DFT results

crystal; case; theory; remark; result
hydroxylated monoclinic HfO2(001), with 7.6 bridging OH per nm²; "C atom (bonded to H, N and C; one of 2 alike) of intact adsorbed pyridine, coverage 0.95 per nm²"; PBEsol ΔSCF on r2SCAN+rVV10 geometries; its lab check passed, but had no case like this; BE(C 1s) relative to E_vac of the surface prior to adsorption (single-line experimental calibration) 291.06 eV
bare monoclinic ZrO2(-111); "C atom (in C3H5O2; bonded to 2 H and 2 C) of reacted EtCOOH (split into C3H5O2 (on Zr) and H (on O)), coverage 0.75 per nm²"; HSE06 ΔSCF on r2SCAN+rVV10 geometries; "its lab check passed, but had no case like this; other products may be lower"; BE(C 1s) relative to E_vac of the surface prior to adsorption (single-line experimental calibration) 290.41 eV
bare (111)-oriented copper surface; "C atom (in C5H5Co; bonded to H, 2 C and Co; one of 5 alike) of the adsorbed product of the step Co(C5H5)(CO)* → Co(C5H5)* + CO* (earlier: CoCp(CO)2 dissociates at its bond to CO), adsorption density 1.14 nm⁻²"; r2SCAN ΔSCF on r2SCAN+rVV10 geometries; "its lab check passed, but had no case like this; may be in another magnetic state; the product may have lower forms"; BE(C 1s) relative to the Fermi edge with single-line experimental calibration 283.98 eV
clean (010) face of orthorhombic NiSi (Pnma, shortest axis b); "C atom (bonded to 3 H and Si; one of 2 alike) of intact adsorbed SiMe2Cl2, adsorption density 0.89 nm⁻²"; RPBE ΔSCF on r2SCAN+rVV10 geometries; "its lab check passed, but had no case like this; the thin slab distorts; the surface is metastable, as it has a lower form; at best metastable, as a reacted form is lower; the hole is probably overscreened in this small cell"; BE(C 1s) relative to the Fermi edge with single-line experimental calibration 285.02 eV
clean In0.5Ga0.5As(110) surface; C atom (bonded to H and 2 O) of intact adsorbed HCOOH, adsorption density 0.69 nm⁻²; PBEsol ΔSCF on r2SCAN+rVV10 geometries; "its lab check passed, but had no case like this; the alloy is an ordered stand-in; less sure, as electrons probably drifted into a level that the hole pulls down"; BE(C 1s) relative to E_vac of the surface prior to adsorption (single-line experimental calibration) 292.97 eV
bare β-Si3N4 (0001) surface; "C atom (bonded to 3 H and N; one of 6 alike) of intact adsorbed SiH(NMe2)3, adsorption density 0.67 nm⁻²"; r2SCAN ΔSCF on r2SCAN+rVV10 geometries; "its lab check passed, but had no case like this; the surface is metastable, as it has a lower form; at best metastable, as a reacted form is lower"; BE(C 1s) relative to E_vac of the surface prior to adsorption (single-line experimental calibration) 291.61 eV
Si0.5Ge0.5(100) with Si–OH and Ge–H on every dimer, alternating sides along the dimer row; "C atom (in C5H2F6O2; bonded to 3 F and C; one of 2 alike) of reacted hexafluoroacetylacetone (enol) (inserted into a surface Ge-Si bond), adsorption density 0.82 nm⁻²"; HSE06 ΔSCF on r2SCAN+rVV10 geometries; "its lab check passed, but had no case like this; one random arrangement of the alloy; other products may be lower; less sure, as electrons probably drifted into a level that the hole pulls down"; BE(C 1s) relative to E_vac of the surface prior to adsorption (single-line experimental calibration) 296.89 eV
bare (110)-oriented tantalum surface; "C atom (in C6H18HfN3; bonded to 3 H and N; C-N 1.47 Å; one of 5 alike) of the adsorbed product of the step Hf(NMe2)4 → Hf(NMe2)3* + NMe2*, adsorption density 0.81 nm⁻²"; r2SCAN ΔSCF on r2SCAN+rVV10 geometries; "its lab check passed, but had no case like this; the product may have lower forms"; BE(C 1s) relative to the Fermi edge with single-line experimental calibration 285.69 eV
bare (110)-oriented molybdenum surface; "C atom (bonded to 2 H, N and C; C-N 1.46 Å, C-C 1.53 Å; one of 2 alike) of intact adsorbed Hf(NEt2)4, adsorption density 0.65 nm⁻²"; RPBE ΔSCF on r2SCAN+rVV10 geometries; "its lab check passed, but had no case like this; the hole is probably overscreened in this small cell; a charge-transfer final state, so the main line may lie higher"; BE(C 1s) relative to the Fermi edge with single-line experimental calibration 286.17 eV
unterminated 4H-SiC(11-20) surface; "surface C atom (bonded to H and 3 Si; level with the adsorbate-free surface's top heavy atom) beside reacted EtOH (split into C2H5O (on Si) and H (on C)), adsorption density 0.93 nm⁻²"; HSE06 ΔSCF on r2SCAN+rVV10 geometries; other products may be lower; "BE(C 1s) relative to E_vac of the surface prior to adsorption (single-line experimental calibration) 288.90 eV; ΔBE(C 1s) vs. the substrate peak 1.00 eV"
bare C54-phase TiSi2(001); "C atom (bonded to 3 H and Zn, and to Ti of the surface; one of 2 alike) of intact adsorbed ZnMe2, adsorption density 0.64 nm⁻²"; RPBE ΔSCF on r2SCAN+rVV10 geometries; "its lab check passed, but had no case like this; the thin slab distorts; the surface is metastable, as it has a lower form"; BE(C 1s) relative to the Fermi edge with single-line experimental calibration 283.97 eV
bare Ge(100) slab with p(2×2) dimer buckling; "C atom (in CH3; bonded to 3 H, and to Ge of the surface) of the adsorbed product of the step InMe3 → InMe2* + Me*, adsorption density 0.78 nm⁻²"; PBEsol ΔSCF on r2SCAN+rVV10 geometries; "its lab check passed, but had no case like this; the product may have lower forms"; BE(C 1s) relative to E_vac of the surface prior to adsorption (single-line experimental calibration) 288.61 eV
hydroxylated β-Ga2O3(010) (5.8 terminal OH/nm², 5.8 bridging OH/nm²); "C atom (in C2H3O2; bonded to 2 O and C) of the adsorbed product of the step OH* + AcOH → OAc* + H2O, adsorption density 0.73 nm⁻²"; r2SCAN ΔSCF on r2SCAN+rVV10 geometries; "its lab check passed, but had no case like this; the product may have lower forms; less sure, as electrons probably drifted into a level that the hole pulls down"; BE(C 1s) relative to E_vac of the surface prior to adsorption (single-line experimental calibration) 293.83 eV
bare anatase-phase TiO2 (101) substrate; "C atom (in C4H12HfN2; bonded to 3 H and N; one of 4 alike) of the adsorbed product of the step Hf(NMe2)3* → Hf(NMe2)2* + NMe2* (earlier: Hf(NMe2)4 dissociates at its bond to NMe2), adsorption density 0.86 nm⁻²"; r2SCAN ΔSCF on r2SCAN+rVV10 geometries; "its lab check passed, but had no case like this; the product may have lower forms"; BE(C 1s) relative to E_vac of the surface prior to adsorption (single-line experimental calibration) 290.53 eV
bare (110)-oriented tungsten surface; "C atom (bonded to H and 2 C, and to 2 W of the surface; C-C 1.45 to 1.47 Å, C-surface W 2.37 to 2.52 Å) of intact adsorbed benzotriazole, adsorption density 0.88 nm⁻²"; RPBE ΔSCF on r2SCAN+rVV10 geometries; its lab check passed, but had no case like this; BE(C 1s) relative to the Fermi edge with single-line experimental calibration 284.93 eV
Ru(0001) fully covered with fcc-site H; "C atom (in a molecule with no bond to the surface; bonded to 3 H and O; 7.3 Å above the adsorbate-free surface's top heavy atom) of intact adsorbed Hf(OMe)4, adsorption density 0.99 nm⁻²"; PBEsol ΔSCF on r2SCAN+rVV10 geometries; "its lab check passed, but had no case like this; the hole is probably overscreened in this small cell; a charge-transfer final state, so the main line may lie higher"; BE(C 1s) relative to the Fermi edge with single-line experimental calibration 287.38 eV